Within WC, Mg5Zn2O7 (C2/m) (remark: doubtful: it includes the strain energy of another functional's geometry) is found to have an enthalpy of formation of -2.59 eV atom⁻¹.
MnFeCoNi (Pmm2) was studied in DFT-r2SCAN (remark: not the ground state; doubtful: it includes the strain energy of another functional's geometry), where its enthalpy of formation equals 0.12 eV atom⁻¹.
RbInCu₂O₄ (Amm2) was studied in revTPSS (remark: doubtful: it includes the strain energy of another functional's geometry), where its enthalpy of formation equals -0.66 eV atom⁻¹.
Within PET-OMat-S (machine-learned potential), PtIn2 (I4/mcm) is found to have an enthalpy of formation of -0.39 eV atom⁻¹.